Q: What does revPBE+D3(BJ) give for a neutral Ag interstitial in Ag3Sb (space group Pmmn) (32-atom cell, Ag-rich) (remark: doubtful: it includes the strain energy of another functional's geometry)?
A: The formation energy E_f is 1.45 eV.

Task: estimate the PBEsol result for a (100) film of PdNi (about 13 Å thick ({111} on the underlying cubic axes), with Pt for the outermost Pd).
Answer: average DOS within approximately ±0.2 eV of the Fermi level 1.704 states/eV per atom, spin polarisation near the Fermi level -74.16 % and largest local magnetic moment (spin contribution) 0.875 μ_B

Task: estimate the PBEsol result for a chlorine-on-sulfur substitution (site 2 of 2) in α-NaS (x_Cl = 8.33%) (remark: doubtful).
Answer: computed largest E_g near the Fermi energy 0.825 eV

Task: estimate the PBE result for a neutral palladium-on-copper antisite defect in beta-PdCu (32-atom simulation cell, Cu-rich chemical potentials).
Answer: formation energy E_f 0.80 eV

Task: estimate the HSE03 result for the neutral manganese vacancy in a sheet of MnPS3 (calculated in a cell of 30 atoms) (remark: not the ground state; doubtful: the step to a band edge, which was taken from another method's bands, may not hold here).
Answer: computed largest E_g near the Fermi energy 1.485 eV and computed gap between the highest occupied and lowest unoccupied levels 0.236 eV

Task: estimate the PET-MAD-S 1.6+D3(BJ) (machine-learned potential) result for Mo4S5Te3 (space group Pm).
Answer: heat of formation -0.72 eV atom⁻¹

Task: estimate the LDA result for the neutral lead vacancy (site 2 of 3) in Pb3Sn2S3Se2 (space group Cm) (30-atom simulation cell, with respect to the elemental phases) (remark: doubtful: it includes the strain energy of another functional's geometry).
Answer: formation energy E_f 2.10 eV

Q: What does r²SCAN give for TiN?
A: The average DOS within approximately ±0.2 eV of the Fermi level is 0.407 states/eV per atom and the ⟨v_F⟩ is 7.318 10⁵ m/s.

Q: What does HSE06@PBE give for a gold-on-magnesium substitution (site 3 of 3) in Mg2ZnO3 (space group P-6m2) (1 out of 16)?
A: The computed gap between the highest occupied and lowest unoccupied levels is 1.722 eV, the cell spin magnetic moment is 1 μ_B and the largest local magnetic moment (spin contribution) is 0.430 μ_B.

Q: What does PBEsol give for a chlorine-on-tellurium substitution in CdHgSTe (space group R3m) (1 out of 7)?
A: The substitutional energy is -0.85 eV.

Task: estimate the PBE result for a neutral iron-on-nickel antisite defect in FeNiN (space group P4/mmm) (24-atom simulation cell, with respect to the elemental phases).
Answer: formation energy E_f 0.09 eV

Q: What does PBE give for a (11-20)-oriented Ni2In-type MnCoGe surface (slab thickness = 4.1 Å)?
A: The surface energy per unit area is 1.51 J/m^2.